Crystal  Space group  Theory  Remark  Enthalpy of mixing ΔH_mix from the C2/m end members Ba₅SrO₆ and Ba₅SrS₆ [meV atom⁻¹]
Ba₅O₂S₄Sr  C2/m, #12  r2SCAN+D3(BJ)-ATM  doubtful: the cell and its end members may not have kept one structure  98.36